Computed values

Formula & System & Theory & Remark & Result \\
\hline
SiOCH model surface of methylated a-SiO$_{2}$ (2.8 Si-CH$_{3}$/nm², 1.4 OH/nm²) & reaction O-H* + HfI4 → O-HfI3* + HI, 1.45 nm² supercell, gas pressure 10 Pa & transition-state theory on ωB97M-V//r²SCAN+rVV10 & r2SCAN+rVV10 missed its lab check on sticking probabilities; one patch of a glass that a learned potential made; the slab may have a lower form & log10 of the net rate per site in s⁻¹ at 150 °C, ignoring competing reactions 3.6; log10 of the net rate per site in s⁻¹ at 250 °C, ignoring competing reactions 2.7; log10 of the net rate per site in s⁻¹ at 350 °C, ignoring competing reactions 2.1; log10 of the net rate per site in s⁻¹ at 450 °C, ignoring competing reactions 1.6 \\
Mo(110) (clean surface) & reaction TaCl5 → TaCl4* + Cl* at a full inhibitor layer of aniline (bound by aniline → C6H6N* + ½ H2; 2.6 per nm²), 1.54 nm² supercell, gas pressure 10 Pa & transition-state theory on r²SCAN+rVV10 & not checked against measurements; an unconfirmed saddle; the inhibitors move aside, over an unknown barrier; the product can fall back, so it assumes a further step that takes 1 s; with estimated vibrations & log10 of the net rate per site in s⁻¹ at 250 °C, ignoring competing reactions -12.2; log10 of the net rate per site in s⁻¹ at 400 °C, ignoring competing reactions -12.6; log10 of the net rate per site in s⁻¹ at 550 °C, ignoring competing reactions -12.8 \\
amorphous TiO$_{2}$ surface with an OH density of 4.1 nm⁻² & reaction C2H3O2* + H2O → AcOH + OH* at a full inhibitor layer of acetic acid (bound by AcOH + OH* → C2H3O2* + H2O; 4.1 per nm²), 1.46 nm² supercell, gas pressure 10 Pa & transition-state theory on HSE06-D3(BJ)//r²SCAN+rVV10 & r2SCAN+rVV10 missed its lab check on layers' densities and losses; includes a rearrangement of the surface; one patch of a glass that a learned potential made; the loss may only thin the layer & log10 of the net rate per site in s⁻¹ at 150 °C, ignoring competing reactions 0.0; log10 of the net rate per site in s⁻¹ at 250 °C, ignoring competing reactions 1.2; log10 of the net rate per site in s⁻¹ at 350 °C, ignoring competing reactions 2.0; log10 of the net rate per site in s⁻¹ at 450 °C, ignoring competing reactions 2.6 \\
amorphous Si$_{3}$N$_{4}$ with 4.3×10¹⁴ cm⁻² NH$_{2}$ and 4.3×10¹⁴ cm⁻² NH & reaction Ru(dmbd)(CO)3 → Ru(dmbd)(CO)2* + CO (Ru(dmbd)(CO)3 = tricarbonyl(2,3-dimethylbutadiene)ruthenium) at a full inhibitor layer of butanal (bound by butanal → C4H8O*; 0.9 per nm²), 1.16 nm² supercell, gas pressure 10 Pa & transition-state theory on rev-vdW-DF2//r²SCAN+rVV10 & not checked against measurements; a spectator ligand has slipped on or left its metal; from a constrained structure, not a true saddle; its edge-sharing tetrahedra may be unusually reactive; one patch of a glass that a learned potential made; the constraint may raise the top; the slab has a lower form; the true top may be higher; with estimated vibrations & log10 of the net rate per site in s⁻¹ at 150 °C, ignoring competing reactions -16.9; log10 of the net rate per site in s⁻¹ at 250 °C, ignoring competing reactions -13.7; log10 of the net rate per site in s⁻¹ at 350 °C, ignoring competing reactions -11.5 \\
W(110) (clean surface) & reaction Mo(NtBu)2(NMe2)2 → Mo(NtBu)2(NMe2)* + NMe2* (Mo(NtBu)2(NMe2)2 = bis(tert-butylimido)bis(dimethylamido)molybdenum) at a full inhibitor layer of butanethiol (bound by BuSH → C4H9* + S* + ½ H2; 2.7 per nm²), less one molecule per cell,, 1.48 nm² supercell, gas pressure 10 Pa & transition-state theory on rev-vdW-DF2//r²SCAN+rVV10 & not checked against measurements; the product can fall back, so it assumes a further step that takes 1 s; with estimated vibrations & log10 of the net rate per site in s⁻¹ at 150 °C, ignoring competing reactions -14.1; log10 of the net rate per site in s⁻¹ at 250 °C, ignoring competing reactions -15.2; log10 of the net rate per site in s⁻¹ at 350 °C, ignoring competing reactions -15.9 \\
wurtzite-type CoO(0001) surface with a bridging OH coverage of 5.7 nm⁻² (model of the native oxide of Co) & reaction [C5H7O2]* + HfCl4 → Cl* + [C5H7O2]HfCl3* at a full inhibitor layer of acetylacetone (enol) (bound by Hacac + OH* → C5H7O2* + H2O; 2.8 per nm²), 1.40 nm² supercell, gas pressure 10 Pa & transition-state theory on HSE06-D3(BJ)//r²SCAN+rVV10 & not checked against measurements; from a constrained structure, not a true saddle; other bonds change too; with estimated vibrations & log10 of the net rate per site in s⁻¹ at 150 °C, ignoring competing reactions 4.1; log10 of the net rate per site in s⁻¹ at 250 °C, ignoring competing reactions 4.1; log10 of the net rate per site in s⁻¹ at 350 °C, ignoring competing reactions 3.9 \\
bare Cu(111) & reaction Ru(EtCp)2 → C14H17Ru* + H* (by C-H scission; Ru(EtCp)2 = bis(ethylcyclopentadienyl)ruthenium) at a full inhibitor layer of ethanethiol (bound by EtSH → C2H5S* + ½ H2; 6.1 per nm²), less one molecule per cell,, 1.48 nm² cell, gas at 10 Pa & transition-state theory on r²SCAN+rVV10 & not checked against measurements; assumes that the H is carried off; with estimated vibrations & log10 of the net rate per site in s⁻¹ at 150 °C, ignoring competing reactions -8.2; log10 of the net rate per site in s⁻¹ at 250 °C, ignoring competing reactions -6.8; log10 of the net rate per site in s⁻¹ at 350 °C, ignoring competing reactions -5.7 \\
amorphous Al$_{2}$O$_{3}$ surface with an OH density of 7.2 nm⁻² & reaction C5H7O2* + H2 → Hacac + H* at a full inhibitor layer of acetylacetone (enol) (bound by Hacac + OH* → C5H7O2* + H2O; 3.6 per nm²), 1.11 nm² supercell, gas pressure 10 Pa & transition-state theory on ωB97M-V//r²SCAN+rVV10 & r2SCAN+rVV10 missed its lab check on layers' densities and losses; one patch of a glass that a learned potential made; the loss may only thin the layer; the slab has a lower form & log10 of the net rate per site in s⁻¹ at 150 °C, ignoring competing reactions -18.7; log10 of the net rate per site in s⁻¹ at 250 °C, ignoring competing reactions -14.3; log10 of the net rate per site in s⁻¹ at 350 °C, ignoring competing reactions -11.6; log10 of the net rate per site in s⁻¹ at 450 °C, ignoring competing reactions -9.6 \\
amorphous InGaZnO$_{4}$ surface with an OH density of 6.9 nm⁻² & reaction [C4H9S]* + Ru(tmm)(CO)3 → [C4H9S]Ru(tmm)(CO)2* + CO (Ru(tmm)(CO)3 = tricarbonyl(trimethylenemethane)ruthenium) at a full inhibitor layer of butanethiol (bound by BuSH + OH* → C4H9S* + H2O; 5.2 per nm²), 1.16 nm² supercell, gas pressure 10 Pa & transition-state theory on optB88-vdW//r²SCAN+rVV10 & not checked against measurements; a higher saddle may lie on the way; from a constrained structure, not a true saddle; one patch of a glass that a learned potential made; the slab has a lower form; with estimated vibrations & log10 of the net rate per site in s⁻¹ at 150 °C, ignoring competing reactions -26.9; log10 of the net rate per site in s⁻¹ at 250 °C, ignoring competing reactions -21.9; log10 of the net rate per site in s⁻¹ at 350 °C, ignoring competing reactions -18.4 \\
a-WO$_{3}$ with 4.1 OH/nm² (W native oxide model) & reaction O-H* + MoO2Cl2 → O-MoO2Cl* + HCl at a full inhibitor layer of butanethiol (bound by BuSH + OH* → C4H9S* + H2O; 4.1 per nm²), less one molecule per cell,, 1.46 nm² supercell, gas pressure 10 Pa & transition-state theory on rev-vdW-DF2//r²SCAN+rVV10 & not checked against measurements; one patch of a glass that a learned potential made; with estimated vibrations & log10 of the net rate per site in s⁻¹ at 250 °C, ignoring competing reactions -5.2; log10 of the net rate per site in s⁻¹ at 400 °C, ignoring competing reactions -4.2; log10 of the net rate per site in s⁻¹ at 550 °C, ignoring competing reactions -3.6 \\
OH-terminated a-MoO$_{3}$ (4.1 OH/nm²) as a model for molybdenum native oxide & reaction MoCl5 → MoCl4* + Cl* at a full inhibitor layer of aniline (bound by aniline + OH* → C6H6N* + H2O; 2.7 per nm²), less one molecule per cell,, 1.46 nm² supercell, gas pressure 10 Pa & transition-state theory on r²SCAN+rVV10 & not checked against measurements; a structure isn't fully relaxed; from a constrained structure, not a true saddle; one patch of a glass that a learned potential made; the product can fall back, so it assumes a further step that takes 1 s; with estimated vibrations & log10 of the net rate per site in s⁻¹ at 250 °C, ignoring competing reactions -1.3; log10 of the net rate per site in s⁻¹ at 400 °C, ignoring competing reactions -1.6; log10 of the net rate per site in s⁻¹ at 550 °C, ignoring competing reactions -3.6 \\
amorphous HfO2 with 6.7 OH per nm² & reaction benzotriazole → C6H4N3* + H* (by N-H scission), 1.19 nm² cell, gas at 10 Pa & transition-state theory on ωB97M-V//r²SCAN+rVV10 & r2SCAN+rVV10 missed its lab check on sticking probabilities; one patch of a glass that a learned potential made; the product can fall back, so it assumes a further step that takes 1 s & log10 of the net rate per site in s⁻¹ at 150 °C, ignoring competing reactions -1.1; log10 of the net rate per site in s⁻¹ at 250 °C, ignoring competing reactions -1.2; log10 of the net rate per site in s⁻¹ at 350 °C, ignoring competing reactions -2.9; log10 of the net rate per site in s⁻¹ at 450 °C, ignoring competing reactions -4.6 \\
Ru(0001) (clean surface) & reaction Ru(C6H6)(chd) → C12H13Ru* + H* (by C-H scission; Ru(C6H6)(chd) = (benzene)(1,3-cyclohexadiene)ruthenium) at a full inhibitor layer of (dimethylamino)trimethylsilane (bound by SiMe3(NMe2) → SiC5H14N* + ½ H2; 1.9 per nm²), less one molecule per cell,, 1.57 nm² supercell, gas pressure 10 Pa & transition-state theory on rev-vdW-DF2//r²SCAN+rVV10 & not checked against measurements; a higher saddle may lie on the way; assumes that the H is carried off; with estimated vibrations & log10 of the net rate per site in s⁻¹ at 150 °C, ignoring competing reactions 4.2; log10 of the net rate per site in s⁻¹ at 250 °C, ignoring competing reactions 4.2; log10 of the net rate per site in s⁻¹ at 350 °C, ignoring competing reactions 4.1 \\
Cu2O(100) with 5.6 bridging OH per nm² (a model of copper's native oxide) & reaction [C4H9S]* + MoCl5 → Cl* + [C4H9S]MoCl4 at a full inhibitor layer of butanethiol (bound by BuSH + OH* → C4H9S* + H2O; 5.6 per nm²), 1.43 nm² cell, gas at 10 Pa & transition-state theory on rev-vdW-DF2//r²SCAN+rVV10 & not checked against measurements; a higher saddle may lie on the way; a surface atom is drawn up, over an unknown barrier; from a constrained structure, not a true saddle; includes a rearrangement of the surface; other bonds change too; the adsorbed precursor is ionized, so this holds only at about one per cell; the top may be a constrained point on the way into the layer; with estimated vibrations & log10 of the net rate per site in s⁻¹ at 250 °C, ignoring competing reactions -21.6; log10 of the net rate per site in s⁻¹ at 400 °C, ignoring competing reactions -16.7; log10 of the net rate per site in s⁻¹ at 550 °C, ignoring competing reactions -13.6 \\
amorphous Ta$_{2}$O$_{5}$ surface with an OH density of 4.7 nm⁻² & reaction O-[C4H12NSi]* + HfCl4 → O-HfCl3* + [C4H12NSi]Cl at a full inhibitor layer of bis(dimethylamino)dimethylsilane (bound by SiMe2(NMe2)2 + H* → SiC4H12N* + C2H7N; 3.1 per nm²), less one molecule per cell,, 1.27 nm² supercell, gas pressure 10 Pa & transition-state theory on r²SCAN+rVV10 & not checked against measurements; one patch of a glass that a learned potential made; other bonds change too; the slab has a lower form; with estimated vibrations & log10 of the net rate per site in s⁻¹ at 150 °C, ignoring competing reactions -9.8; log10 of the net rate per site in s⁻¹ at 250 °C, ignoring competing reactions -8.1; log10 of the net rate per site in s⁻¹ at 350 °C, ignoring competing reactions -6.9 \\
H-passivated Si(100)-2×1 with each dimer atom bonded to one H & reaction Si-H* + SnCl4 → Si-Cl* + SnHCl3, 1.18 nm² supercell, gas pressure 10 Pa & transition-state theory on optB88-vdW//r²SCAN+rVV10 & r2SCAN+rVV10 missed its lab check on sticking probabilities & log10 of the net rate per site in s⁻¹ at 150 °C, ignoring competing reactions -5.3; log10 of the net rate per site in s⁻¹ at 250 °C, ignoring competing reactions -4.3; log10 of the net rate per site in s⁻¹ at 350 °C, ignoring competing reactions -3.5; log10 of the net rate per site in s⁻¹ at 450 °C, ignoring competing reactions -3.0 \\